{"formula": "bare Ir(111)", "case": "surface Ir atom (bonded to 9 Ir, and to Sn of the adsorbate; level with the adsorbate-free surface's top heavy atom) beside intact adsorbed SnCl4, coverage 0.98 per nm²", "xc": "PBEsol ΔSCF on r2SCAN+rVV10 geometries", "remark": "its lab check passed, but had no case like this; partly dissociated, with a bond stretched by over 18%; at best metastable, as a reacted form is lower", "core-level Ir 4f7/2 binding energy (from the Fermi level, calibrated to one measured line) [eV]": 60.26, "core-level Ir 4f7/2 binding-energy shift (relative to the substrate's own line) [eV]": -0.55}